Calculated properties

[r2SCAN+U] WMnNdNaO₆ (space group P2₁): shear modulus G = 58.2 GPa, elastic modulus (E) = 152 GPa
[r²SCAN] AlBi₅GeO₁₂ (space group C2): shear modulus G = 38 GPa, elastic modulus (E) = 104 GPa
[r²SCAN] Al₂Zn (space group P3̄m1): shear modulus G = 30 GPa, elastic modulus (E) = 81 GPa
[r²SCAN] RhMn (space group Pm3̄m): shear modulus G = 64 GPa, elastic modulus (E) = 172 GPa
[r²SCAN] CuMg2GaS4 (space group I-42m): shear modulus G = 27 GPa, elastic modulus (E) = 71 GPa
[r²SCAN] CdZr₂N (space group Cmcm): shear modulus G = 81 GPa, elastic modulus (E) = 203 GPa
[r²SCAN] Co₅LaP₃ (space group Cmcm): shear modulus G = 95 GPa, elastic modulus (E) = 241 GPa
[PBEsol] α-Pd₃Nb: shear modulus G = 95 GPa, elastic modulus (E) = 250 GPa
[r²SCAN] Nd4Cu2O7 (space group C2/m): shear modulus G = 50 GPa, elastic modulus (E) = 133 GPa
[r²SCAN] Li₂Cs₂P₂Se₆ (space group C2/m): shear modulus G = 6 GPa, elastic modulus (E) = 16 GPa
[r²SCAN] Y4HfIr5 (space group P4/mmm): shear modulus G = 54 GPa, elastic modulus (E) = 145 GPa
[PBEsol] MgCaSi (space group Pnma): shear modulus G = 42 GPa, elastic modulus (E) = 99 GPa
[r²SCAN] BeZnS₂ (space group I4̄2d): shear modulus G = 50 GPa, elastic modulus (E) = 126 GPa
[r²SCAN] Mn₅Cu₂NdO₁₂ (space group Immm): shear modulus G = 102 GPa, elastic modulus (E) = 266 GPa
[r²SCAN] NbPrNaKO₅ (space group P4/nmm): shear modulus G = 39 GPa, elastic modulus (E) = 102 GPa
[r²SCAN] Nb₂Y₅O₁₂ (space group C2/m): shear modulus G = 73 GPa, elastic modulus (E) = 189 GPa